Simulation summary

GGA-PBE run on indium monotelluride, sheet finished: electron affinity = 4.1 eV
PET-OMat-S (machine-learned potential) run on hexagonal FeSbSe4 in P-6m2 (remark: doubtful: it includes the strain energy of another functional's geometry) finished: formation energy = 0.0 eV per atom
PBE+D3(BJ) run on trigonal ordered GaSe0.25S0.75 in P3m1 finished: volume = 22 Å³ per atom
MACE-MPA-0 (machine-learned potential) run on RuRhCo2 in R-3m finished: elastic constant C44 = 113.1 GPa, Poisson's ratio (Hill average) = 0.266, longitudinal speed of sound in a polycrystal = 6.190 km/s, transverse speed of sound in a polycrystal = 3.496 km/s, elastic Debye temperature = 495.5 K
GGA-PBEsol run on trigonal Mg4CdSnO6 (magnesium cadmium tin oxide) in P-3m1 finished: hole mass (harmonic mean over directions) = 1.811 m_e
r²SCAN run on tetragonal ordered W0.875Mo0.125 in P-4m2, uniaxially strained by +1% along [110] finished: mean transverse strain = -0.325 %
GGA-PBE run on cubic intermetallic Er4NiCd in F-43m finished: volume = 25 Å³ per atom
GGA-PBE run on orthorhombic intermetallic K6NiBi5 in Pmmn finished: magnetic moment = 0.0 μB per atom
GFN1-xTB (tight binding) run on fcc titanium, +3% (110) biaxial strain finished: energy relative to the unstrained cell = 26.73 meV/atom, mean in-plane stress, positive in tension = 7.001 GPa
GGA-PBE run on monoclinic Bi4PO4Cl in C2/m, -2% (001) biaxial strain finished: calculated band gap = 0.4 eV
rSCAN run on monoclinic TiNbN2 (titanium niobium nitride) in C2/m finished: density of states within about 0.2 eV of the Fermi level = 0.406 states/eV per atom
GGA-PBE run on cubic LiLu4AlSe8 (lithium lutetium aluminum selenide) in F-43m, +2.4% (110) biaxial strain finished: electron effective mass = 0.25 electron masses